Calculated properties

## intermediate of HF/H₃O⁺-mediated Ge-Si bond scission in GeH(OH)₂-SiH₃, a cluster model of SiGe, in aqueous solution, 3 further explicit waters, etchant at 1 mol/L, its parts already together, associative path; at this point: adduct
ωB97M-V/SMD//B3LYP-D4 results
Wiberg bond order (WBO) of the germanium–silicon bond to the leaving group: 0.94
q_IAO(central Ge): 1.05 e
q_IAO(leaving Si): 0.46 e
new-bond Ge–F Wiberg index: 0.54

## transition state in the aqueous cleavage of the Ge-Si bond of GeH2(OH)-SiH3 (a cluster model of SiGe) by HF with H3O⁺, 3 further explicit waters, etchant at 1 mol/L, its parts already together, direct path with no adduct; at this point: Ge-F forms, Ge-Si breaks and 3 H transfers
ωB97M-V/SMD//B3LYP-D4 results
Wiberg bond order (WBO) of the germanium–silicon bond to the leaving group: 0.28
q_IAO(central Ge): 1.12 e
q_IAO(leaving Si): -0.05 e
Wiberg index for the partially formed Ge-F bond: 0.51